Calculated properties

When Zr$_2$MoWTe$_{16}$ (I422, tetragonal) is calculated with GGA-PBE (remark: doubtful: it includes the strain energy of another functional's geometry), the energy of mixing from ZrWTe8 and ZrMoTe8 in the P422 structure is -0.350 meV/atom.